First-principles data

tetragonal SrLa₂ [I4/mmm], (110) facet, thickness t = 13.2 Å | DFT-HSE06 (remark: doubtful) | DOS within ~0.2 eV of E_F: 1.141 states/eV per atom